PET-MAD-S 1.6 (machine-learned potential) gives Hg2ZnSTe2 (space group I-4m2) (remark: without LO-TO splitting) a highest-frequency Γ mode without LO–TO splitting of 223 cm-1. DFT (r2SCAN) gives B₂Al₃AsSb₄ (space group Cm, #8) a formation energy of 0.1 eV/atom.